compound	system	method	remark	result
Si dangling bond (backed by two Si and one O) with P in place of the Si near the interface of HfO2 on Si(001)	0.5 Å deep in Si, interface 1, top HfO2/Si(001) interface	HISS	one site in one model; not checked against measurements	passivation reaction energy (negative if exothermic) exchanging atoms with black P and Si (Fermi level at mid-gap of Si) -0.27 eV
phosphorus replacing a dangling-bond silicon atom back-bonded to three carbon atoms close to the interface of SiO2 with the polar surfaces of 4H-SiC	in the 4H-SiC, 0.8 Å away from interface 1 with SiO2, Si face (0001)	HSE06	one site in one model; not checked against measurements	passivation reaction energy (negative if exothermic) exchanging atoms with black P and Si (Fermi level at mid-gap of 4H-SiC) -0.07 eV
Si dangling bond (backed by three O) with P in place of the Si near the interface of nitrided SiO2 on Si(001)	5.9 Å deep in a-SiO2, measured from interface 1	HSE06	one site in one model; not checked against measurements	passivation reaction energy (negative if exothermic) exchanging atoms with black P and Si (Fermi level at mid-gap of Si) 0.84 eV
undercoordinated Si site (one dangling bond, three bonds to Si) occupied by P instead of Si near the interface between a film of Al2O3 and its Si(001) substrate	0.9 Å deep in Si, interface 1, top Al2O3/Si(001) interface	r2SCAN	one site in one model; not checked against measurements	passivation reaction energy (negative if exothermic) exchanging atoms with black P and Si (Fermi level at mid-gap of Si) -1.54 eV